First-principles data

ordered Ta1.5Nb0.5W in P4/mmm by LDA (VWN) => electronic density of states near the Fermi level (within about 0.2 eV) 0.965 states/eV per atom